Calculated properties

With GGA-PBEsol, we obtain for Y2HfP3 (space group I4/mmm) a near-Fermi-level density of states (DOS, window half-width ≈ 0.4 eV) of 0.265 states/eV per atom.
With DFT-LDA, we obtain for Sc2BiS (space group R-3m) a near-Fermi-level density of states (DOS, window half-width ≈ 0.4 eV) of 0.538 states/eV per atom.
Calculations on a sheet of Zr2VTe6 with TM yield a near-Fermi-level density of states (DOS, window half-width ≈ 0.4 eV) of 0.517 states/eV per atom, a spin polarisation near the Fermi level of 38.19 % and a maximum spin magnetic moment on a single atom of 1.461 μB.
Calculations on the neutral scandium vacancy in ScTi2PtN (space group I4/mcm) (supercell of 30 atoms) with GGA-PBEsol yield a near-Fermi-level density of states (DOS, window half-width ≈ 0.4 eV) of 0.698 states/eV per atom.
Calculations on neutral interstitial carbon in TiHf4NbC6 (space group P3m1) (supercell of 48 atoms) with HSE yield a near-Fermi-level density of states (DOS, window half-width ≈ 0.4 eV) of 0.160 states/eV per atom.
With DFT-LDA, we obtain for tin-site bismuth (site 2 of 3) in Sn5Te7 (space group P-3m1) (1 out of 15) a near-Fermi-level density of states (DOS, window half-width ≈ 0.4 eV) of 0.513 states/eV per atom.
With GGA-PBEsol, we obtain for tungsten-site scandium in delta-WC (1 out of 18) a near-Fermi-level density of states (DOS, window half-width ≈ 0.4 eV) of 0.307 states/eV per atom.
With r²SCAN, we obtain for niobium-site zirconium (8-fold site) in Nb3Ru4In (space group R-3m) (1 out of 12) a near-Fermi-level density of states (DOS, window half-width ≈ 0.4 eV) of 0.934 states/eV per atom.